{"compound": "anti-ThCr2Si2-type La₂BiO₂", "system": "S substitutional on O (SO), 1 in 10", "method": "r2SCAN", "density of states N(E) averaged over approximately EF ± 0.4 eV [states/eV per atom]": 0.176}
{"compound": "Zr₄VC₂N₃", "space_group": "Imm2, No. 44", "system": "neutral C antisite on the N site (C_N) (site 3 of 3), 30-atom cell", "method": "HSE06", "density of states N(E) averaged over approximately EF ± 0.4 eV [states/eV per atom]": 0.303}
{"compound": "Cu2Al3", "space_group": "P-3m1", "system": "Zn substituting for Al (6-fold site), 1 in 18", "method": "PBEsol", "density of states N(E) averaged over approximately EF ± 0.4 eV [states/eV per atom]": 0.262}
{"compound": "VIr3", "space_group": "Pm-3m", "system": "In substituting for V, 1 in 8", "method": "HSE06", "density of states N(E) averaged over approximately EF ± 0.4 eV [states/eV per atom]": 0.362}
{"compound": "Pd₃Se₄", "space_group": "R3̄m, No. 166", "system": "S substitutional on Se (SSe) (site 1 of 2), 1 in 16", "method": "TM", "density of states N(E) averaged over approximately EF ± 0.4 eV [states/eV per atom]": 0.392}
{"compound": "SrRu₂IrGa₄", "space_group": "R3̄m, No. 166", "method": "HSE12s", "density of states N(E) averaged over approximately EF ± 0.4 eV [states/eV per atom]": 0.421}
{"compound": "Ti₂In₅", "space_group": "P4/mbm, No. 127", "system": "vanadium substitutional on In (site 2 of 2), 1 in 20", "method": "PBEsol", "density of states N(E) averaged over approximately EF ± 0.4 eV [states/eV per atom]": 0.735, "spin polarization ratio near the Fermi energy [%]": -1.23, "net spin magnetic moment per cell [μ_B]": 2.2, "largest atomic spin magnetic moment [μ_B]": 2.130}
{"compound": "WTi₇Si₅Ge₃", "space_group": "Pm, No. 6", "system": "neutral Ti vacancy (VTi) (site 3 of 7), 32-atom cell", "method": "HSE03", "density of states N(E) averaged over approximately EF ± 0.4 eV [states/eV per atom]": 0.454}